When Sr2HgWO6 (P21/c) is calculated with DFT-r2SCAN, the change of the gap with temperature near 300 K at a fixed lattice, with r2SCAN's phonons is -0.399 meV/K.